W(110)/m-HfO<sub>2</sub>(010)/W(110) stack with 5.6 extra O atoms per nm², W atom (bonded to 1 C at 2.03 Å, 1 O at 2.55 Å and 9 W at 2.65 to 3.19 Å; bonded to the added C; in the electrode's outer plane) at C on O's site (1.5 Å outside the electrode's outer plane) in a stack | LAK ΔSCF on r²SCAN geometries (remark: atoms' shifts narrowly missed their lab check; one small model of the interface) | core-level W 4f binding-energy shift (relative to the same atom without the defect) -0.21 eV
GaSb (F-43m) with a substitutional cadmium concentration of 1.1×10²¹ cm⁻³ (6.25% of the gallium sublattice), without spin-orbit coupling, r2SCAN+rVV10 cell size and shape kept as before doping, periodically spaced neutral dopants | r2SCAN (remark: not checked against measurements) | Fermi level below the valence band edge (undoped host with as many holes in jellium) 0.385 eV
Ru(CH<sub>2</sub>CHCHCH<sub>2</sub>)(CO)<sub>3</sub>* → Ru(CO)<sub>3</sub>* + CH<sub>2</sub>CHCHCH<sub>2</sub>* on CO-precovered Ru(0001) (7.5 CO/nm²), 1.59 nm² of surface per periodic cell | optB88-vdW//rev-vdW-DF2 (remark: the same calculation in rev-vdW-DF2 missed its lab check on clean surfaces' barriers; the saddle has no imaginary mode on a rigid slab; it binds differently on the clean surface) | energy of the transition state less that on the clean surface, both relative to the gas 2.28 eV
low-cristobalite SiO<sub>2</sub>(101) surface with 4.9 F per 100 Å², etch step (*O)SiF3 + ClF3(g) → *OClF2 + SiF4(g) (ClF3 breaking the last Si-O back bond; once the site has reacted with 2 HF), computational cell spanning 1.63 nm² in the surface plane | rev-vdW-DF2//r²SCAN+rVV10 (remark: not checked against measurements; a better way to the gas may need less; other bonds change too) | desorption energy of the gaseous product 0.22 eV
Al(CH<sub>3</sub>)<sub>2</sub>* + ZrI<sub>4</sub>* → Al(CH<sub>3</sub>)<sub>2</sub>I* + ZrI<sub>3</sub>* over Al-terminated ZrAl<sub>3</sub>(110) in the D0_23 structure | harmonic transition-state theory on RPBE//rev-vdW-DF2 (remark: close to its periodic image, so may depend on the cell's size; only an estimate, as no saddle converged) | log10 of the forward rate constant in s⁻¹ (200 °C, per site at unit coverages) 3.1 | log10 of the forward rate constant in s⁻¹ (300 °C, per site at unit coverages) 4.6 | log10 of the forward rate constant in s⁻¹ (400 °C, per site at unit coverages) 5.7 | log10 of the backward rate constant in s⁻¹ (300 °C, per site at unit coverages) 6.4
the reaction Si2Cl6* → 2 SiCl3* on Si-terminated CoSi2(111) precovered with 5.4 CH2CHCH2 per nm², 1.12 nm² cell | rev-vdW-DF2 (remark: this method missed its lab check on clean surfaces' barriers; the surface itself rearranges; no saddle, and the path may rise further) | energy of the proposed path's top above the adsorbed reactant 2.38 eV | energy of the proposed path's top relative to the gas-phase reactant 1.79 eV
acid dissociation [Ca(SO<sub>4</sub>)(H<sub>2</sub>O)<sub>7</sub>] ⇌ [Ca(SO<sub>4</sub>)(OH)(H<sub>2</sub>O)<sub>5</sub>]⁻ + H<sub>2</sub>O + H⁺ in aqueous solution, ligand, in any protonation state: sulfate | PBE0-D3(BJ)/SMD//B3LYP-D4 with 12 explicit outer waters (remark: the same calculation in ωB97M-V/SMD missed its lab check; the method's mean absolute error on like measurements is 2.2 log units) | pKa at 25 °C 11.7
N_O with added H near the a-Al<sub>2</sub>O<sub>3</sub>/a-InGaZnO<sub>4</sub> interface, d<sub>int</sub> = 0.2 Å (in a-InGaZnO<sub>4</sub>, from interface #1) | r2SCAN (remark: one site in one model; includes a wider rearrangement of the stack; its depth differs with its charge; the passivant doesn't stay bonded at the defect; an unsure charge correction; not checked against measurements) | passivation reaction energy (negative if exothermic) exchanging atoms with H2 molecules (Fermi level at mid-gap of amorphous InGaZnO4) -1.11 eV
wurtzite GaN (P6<sub>3</sub>mc, no. 186), substitutional Pb impurity at the Ga site, charge 0, spin 1/2, about C3v symmetry, nucleus: Ga with 4 N at 1.92 to 1.96 Å, 3.96 Å from the atom with the most spin, mean of 6 alike | DD-PBE0 on HSE06 geometries | net spin on the atom (in its Voronoi cell) 0.001 electrons
layered hexagonal Zn<sub>0.67</sub>Mg<sub>0.33</sub>O doped with 8.33 cat% Ca, held flat, zero external stress, random alloy modelled by one Zn<sub>28</sub>Mg<sub>16</sub>Ca<sub>4</sub>O<sub>48</sub> SQS | HSE06 on r²SCAN+rVV10 geometries (remark: this method missed its lab check) | computed band gap (counting any defect levels) 3.25 eV
ZrO2/SiO2 on Si(001), Si atom (bonded to 4 Si at 2.37 to 2.40 Å; 6.7 Å from the defect's centre; 1.6 Å into the Si from the Si/SiO2 interface at the channel's upper face) at interstitial H (charge -1; 2.7 Å into the amorphous SiO2 from the SiO2/ZrO2 interface nearest the channel's upper face) in a stack | r²SCAN ΔSCF on HSE06 geometries (remark: atoms' shifts narrowly missed their lab check; one small model of the interface; the frozen core made Si's shifts 12% too large in test molecules) | core-level Si 2p binding-energy shift (relative to the same atom without the defect) -0.03 eV
α-Ge, defect pair of a C substitutional and a N substitutional, at the measured lattice, charge 0, spin 1/2, about C3v symmetry, nucleus: N with 3 Ge at 1.94 to 1.95 Å, part of the defect, 3.61 Å from the atom with the most spin | PBEsol on HSE06 geometries | isotropic ¹⁴N hyperfine coupling a 6.78 MHz | axial ¹⁴N hyperfine coupling b (A∥ = a + 2b) 0.13 MHz | quadrupole coupling eQVzz/h of ¹⁴N -4.24 MHz | net spin on the atom (in its Voronoi cell) 0.011 electrons
adsorbed H<sub>2</sub> on RhAl(110) (mixed Al/Rh termination, N(CH<sub>3</sub>)<sub>2</sub> precoverage 3.0 nm⁻²), 1.01 nm² of surface per periodic cell | optB88-vdW//rev-vdW-DF2 (remark: the same calculation in rev-vdW-DF2 missed its lab check on clean surfaces; it may split as it lands) | adsorption energy (negative if bound) -0.20 eV | change in adsorption energy from the clean surface (positive if weaker) 0.21 eV
fluorinated bixbyite In<sub>2</sub>O<sub>3</sub>(111) with 3.4 F/nm², ligand transfer F* + SiCl2(CH3)2 → Cl* + SiFCl(CH3)2, which hands Cl to a top In atom (originally bonded to 3 O and 3 F), simulation cell with a 1.78 nm² cross-section parallel to the surface | transition-state theory on r²SCAN+rVV10 (remark: this method missed its lab check on barriers; the reagent may bind far more strongly at the surface's O) | log10 of the rate constant of crossing the barrier in s⁻¹ (from the adsorbed state, 150 °C) 2.0 | log10 of the rate constant of crossing the barrier in s⁻¹ (from the adsorbed state, 250 °C) 3.8 | log10 of the rate constant of crossing the barrier in s⁻¹ (from the adsorbed state, 350 °C) 5.0
monoclinic ZrO<sub>2</sub>, defect pair of a substitutional C impurity at the O site and a substitutional N impurity at the O site, charge +2, at a 3-fold site of O, C1 symmetry, local vibrational mode: the only one, mainly a stretch of N-C | HSE06 at r²SCAN's lattice (remark: its lab check passed, but had no case like this) | harmonic wavenumber 1790 cm-1
NbAl<sub>3</sub> (I4/mmm, no. 139), D0₂₂ structure, equibiaxial tension in (100), normal direction relaxed | RPBE (remark: past the first instability in r2SCAN) | mean in-plane true stress (at 10% biaxial strain) 15.0 GPa | mean in-plane true stress (at 11% biaxial strain) 15.1 GPa | mean in-plane true stress (at 11.5% biaxial strain) 14.9 GPa | mean in-plane true stress (at 12% biaxial strain) 14.4 GPa
Ni2Al3 (P-3m1), La migration by the vacancy mechanism, on Al's site, paired with a vacancy of Al, rich limits set by the pure elements or spontaneous vacancies, ignoring other compounds | optB86b-vdW on r²SCAN geometries (remark: the same calculation in r2SCAN missed its lab check; diffusion in real samples may be far faster) | activation energy of diffusion with equilibrium vacancies (Ni-rich) 1.67 eV | activation energy of diffusion with equilibrium vacancies (Al-rich) 2.70 eV
hexagonal La<sub>2</sub>O<sub>3</sub> (P-3m1, no. 164), defect pair of a substitutional Al impurity at the La site and an O monovacancy, charge -2, spin 1, on the O site with 4 La at a mean 2.39 Å, about C1 symmetry, nucleus: La with 7 O at 2.32 to 2.78 Å, 3.84 Å from the atom with the most spin | PBEsol on HSE06 geometries (remark: hardly checked against measurements for such a metal; the ground state is unsure; probably depends on the cell's size; the orbital term is left out, and may be large; the isotropic part lacks core polarization) | isotropic ¹³⁹La hyperfine coupling a 18.4 MHz | axial ¹³⁹La hyperfine coupling b (A∥ = a + 2b) -0.34 MHz
a single Mg adatom on bare AlN(10-10), unreacted with the surface | PBEsol (remark: the same calculation in r2SCAN+rVV10 missed its lab check) | binding energy against the free atom (positive if bound) 1.44 eV
a Si vacancy with added 4 H near the interface of SiO2 on 4H-SiC(11-20), 2.3 Å into the 4H-SiC from interface 1 | HISS (remark: one site in one model; shallow levels aren't counted) | stable charge across the gap of 4H-SiC 0.00 e
shorted thin-film capacitor of wurtzite-structured Al<sub>0.67</sub>Sc<sub>0.33</sub>N(0001) with Ti-terminated TiN(111) as top and bottom electrodes, 8 cation planes thick, ordered alloy with zigzag chains of the rarer cation, rock-salt TiN strained to fit the film, single domain, with Si in place of all the outermost cations at its top interface, polarized toward the top interface | PBEsol on r²SCAN+rVV10 geometries (remark: not checked against measurements; the electrode is strained by up to 5.6%) | out-of-plane electric field in the film (negative if it opposes the polarization) 6.3 MV/cm
Co (P6<sub>3</sub>/mmc, no. 194), [1-210] step (for a miscut toward (10-10)) on the (10-11) surface, vicinal surface: (20-21), unreconstructed, step height: one layer, terrace width: 8.0 Å, terrace termination: short d<sub>12</sub>, edge termination: 2nd lowest PBEsol energy, min. CN: 6 (Co) | PBEsol (remark: the same calculation in r2SCAN+rVV10 missed its lab check; depends on the convention for the terraces' area, here their perpendicular projection) | step formation energy per period 495 meV | step formation energy per length 201.7 meV/Å
extra C atom at an interstitial site near the amorphous Al<sub>2</sub>O<sub>3</sub>/amorphous InGaZn<sub>4</sub>O<sub>7</sub> interface, 0.1 Å into the amorphous Al2O3 from interface 2, bonded to 2 O + 1 Zn at charge +3, bonded to 1 Ga + 1 O + 1 Zn at charge 0 | HSE06 (remark: one site in one model; the glass itself may hold the carrier; includes a wider rearrangement of the stack; the defect moves or rebonds away from this site; this method missed its lab check) | transition level above valence band of amorphous InGaZn4O7 (+3/+2) 0.56 eV | transition level below conduction band of amorphous InGaZn4O7 (+3/+2) 1.92 eV | transition level above valence band of amorphous Al2O3 (+3/+2) 0.65 eV | transition level below conduction band of amorphous Al2O3 (+3/+2) 4.78 eV
hydrogen-passivated Si(100)-2×1 surface with one hydrogen atom on each dimer atom, etch step (*Si)2(*SiH)SiH + F2(g) → (*Si)(*SiH)SiHF + *SiF (F2 breaking the Si-Si back bond; doped with As; As in place of a subsurface Si, two bonds from the site), computational cell spanning 1.18 nm² in the surface plane | HSE06-D3(BJ)//r²SCAN+rVV10 (remark: a state is metallic, and so sensitive to the k-mesh; its electronic state is in doubt; its k-points omit Γ, so the gap may be too wide) | computed gap of the thin slab with its surface states (before the step) 0.00 eV
perovskite SrTiO<sub>3</sub> with 2 substitutional Na_Sr and 1 V_O in 8 formula units, stress-free Pm cell, most stable ordering found, pseudocubic frame with a ≤ b ≤ c, single-domain state at 0 K, strain held fixed | LDA (remark: the same calculation in r2SCAN+rVV10 missed its lab check; a very soft mode makes the permittivity uncertain along one axis; the cell is polar, so this may be a frozen ferroelectric's response; its symmetry isn't settled; omits the quantum motion that keeps real SrTiO3 non-polar) | lower bound on the mean static permittivity 720 | static permittivity along a 285 | static permittivity along b 151 | lower bound on the static permittivity along c 1800
amorphous 2:1:3 indium-gallium-zinc oxide, Zn atom (bonded to 4 O; 1.74 Å from the defect) at an O vacancy with two H 3.6 and 3.9 Å away (charge +2; as one H on metal and a hydroxyl; the missing O was bonded to 1 In and 3 Zn; the metals nearest to the vacant site are Zn at 1.7 Å, Zn at 2.2 Å, Zn at 2.2 Å, In at 2.5 Å and Zn at 3.0 Å) | HSE06 on r²SCAN geometries (remark: such values missed their lab check; a learned potential made the glass) | quadrupole coupling C_Q of ⁶⁷Zn 20.5 MHz
the gas-phase reaction Ga(iPr-amd) + H2O → Ga(OH) + HiPr-amd, iPr-amd: N,N'-diisopropylacetamidinato | PBE0-D3(BJ) (remark: not checked against measurements) | reaction entropy at 298 K and 1 bar 19 J/(mol K)
4H-SiC (P6<sub>3</sub>mc, no. 186), defect pair of a substitutional Al impurity at the Si site and a Si monovacancy, at the h site of Si and the k site of Si, spin moment 3 μB in charge state -2 and 2 μB in charge state -3 | r2SCAN (remark: the spin is unsure; the pair isn't bound at some charges; such values missed their lab check) | relaxation energy (charge -2, from the geometry of charge -3) 0.31 eV | Huang Rhys factor (charge -2, from the geometry of charge -3) 4.5 | effective phonon energy (charge -2, along the -2/-3 configuration coordinate) 59 meV | relaxation energy (charge -3, from the geometry of charge -2) 0.31 eV | Huang Rhys factor (charge -3, from the geometry of charge -2) 4.4 | effective phonon energy (charge -3, along the -2/-3 configuration coordinate) 61 meV
Sn on W's site in amorphous W36Si14N50, mean over sites | PBEsol on r²SCAN geometries (remark: not checked against measurements; a learned potential made the glass; only 1 site gave a value; sites were chosen for an easy hop of the host's atom) | binding energy to a neighbouring W vacancy (positive if they attract) 0.55 eV | activation energy of the vacancy hop relative to W's own (barrier difference less binding) -0.71 eV
a 6-atom Pd cluster on monolayer 1T-SnS2, lowest form found, unreacted with the surface | r²SCAN+rVV10 (remark: this method missed its lab check; a larger cell may hold a lower, longer shape; rests on an intact structure that is metastable against reacting with the surface; the flat form isn't level) | binding energy per atom against isolated adatoms (positive if bound) -0.20 eV | energy to detach one atom as an isolated adatom -0.03 eV | binding energy per atom against free atoms (positive if bound) 3.38 eV | energy to split into adsorbed clusters of 4 and 2 atoms 0.48 eV | energy to split into adsorbed clusters of 3 and 3 atoms 0.57 eV
theta-Al<sub>2</sub>O<sub>3</sub>, defect pair of a substitutional Mg impurity at the Al site and a substitutional Si impurity at the Al site, charge -1, spin 1/2, on the Al site with 4 O at a mean 1.77 Å and the Al site with 6 O at a mean 1.93 Å, about C1 symmetry, nucleus: Mg with 6 O at 2.00 to 2.13 Å, part of the defect, 3.36 Å from the atom with the most spin | r²SCAN on HSE06 geometries (remark: this charge is never the stable one) | quadrupole coupling eQVzz/h of ²⁵Mg -4.96 MHz | net spin on the atom (in its Voronoi cell) 0.000 electrons
GaAs (F-43m, no. 216), Fe_Ga substitutional defect in the Ga core of a pure-edge Lomer dislocation, Burgers vector 1/2⟨110⟩, line along ⟨110⟩, glide plane (001), core structure: 5/7 ring, one defect per 16.0 Å of line | HSE06 on r²SCAN geometries (remark: not checked against measurements; includes the potential of a charged line, which depends on the cell; the crystal between the cell's cores is strongly sheared) | transition level above the bulk valence band (0/-1, at the core) 0.41 eV